We ran HSEsol on a sheet of Hf2TeSeS2 and found that its CBM depth below vacuum is 4.87 eV.
We ran LAK on a (101) film of GeO2 (about 7 Å thick, with Se for the outermost O) and found that its CBM depth below vacuum is 4.38 eV.